{"formula": "trigonal YInSe3", "sg": "P3m1", "xc": "mTASK", "harmonic mean of the directional hole effective masses [m₀]": 0.807}
{"formula": "RbBaBr3", "sg": "Pmmn", "xc": "r²SCAN+rVV10", "remark": "doubtful", "harmonic mean of the directional hole effective masses [m₀]": 2.888}
{"formula": "orthorhombic ScAgSnS3", "sg": "Cmcm", "xc": "r²SCAN", "harmonic mean of the directional hole effective masses [m₀]": 0.731}
{"formula": "cubic ordered Ni2Sn0.5Si0.5O4", "sg": "F-43m", "xc": "PBEsol", "remark": "doubtful", "harmonic mean of the directional hole effective masses [m₀]": 1.879}